compound & symmetry & theory & result \\
\hline
YCuMgSe$_3$ & P2$_1$/m & r²SCAN shifted to the HSE06 gap & refractive index at 589 nm (at 38° from a) 2.86; refractive index at 589 nm (along b) 3.04; refractive index at 589 nm (at 25° from c) 3.06 \\
Tl3Pu2ZrS6 & C2/m & r²SCAN+rVV10 & resistivity times mean free path along worst axis 616 ×10⁻¹⁶ Ω m²; spin polarisation of current 100 % \\